{"compound": "Ba6HfO14Zr3", "space_group": "Amm2, No. 38", "method": "r2SCAN meta-GGA", "energy of mixing from Ba3Hf2O7 and Ba3Zr2O7 in the I4/mmm structure [meV/atom]": 0.129}